Simulation summary

At the DFT-PBEsol level, ordered In0.2Al0.8Sb0.8As0.2 [I-4] (remark: without LO-TO splitting) shows a highest phonon wavenumber at q = 0 (without LO–TO splitting) of 324 1/cm.
According to DFT (LDA), bromoform (CHBr3) [P6_3] (3 GPa) (remark: without LO-TO splitting) has a highest phonon wavenumber at q = 0 (without LO–TO splitting) of 3129 1/cm.
At the EAM (force field) level, Mo3Al [Fm-3m] (remark: without LO-TO splitting) shows a highest phonon wavenumber at q = 0 (without LO–TO splitting) of 270 1/cm.
At the PET-OMat-S (machine-learned potential) level, Ag3Ir2Co5 [P3m1] (remark: without LO-TO splitting) shows a highest phonon wavenumber at q = 0 (without LO–TO splitting) of 278 1/cm.
According to PET-MAD-S 1.6 (machine-learned potential), Ca3La3As2PS3 [Cm] (remark: without LO-TO splitting) has a highest phonon wavenumber at q = 0 (without LO–TO splitting) of 244 1/cm.
According to PET-OMat-S (machine-learned potential), Ni5PdIn9 [P31m] (remark: without LO-TO splitting) has a highest phonon wavenumber at q = 0 (without LO–TO splitting) of 221 1/cm.
According to SevenNet-0 (machine-learned potential), Sr2MgSO6 [Fm-3m] (remark: without LO-TO splitting) has a highest phonon wavenumber at q = 0 (without LO–TO splitting) of 881 1/cm.
According to r2SCAN+D3(BJ), C12H14N4O6Zn [P-1] (at 0.5 GPa) (remark: without LO-TO splitting) has a highest phonon wavenumber at q = 0 (without LO–TO splitting) of 3429 1/cm.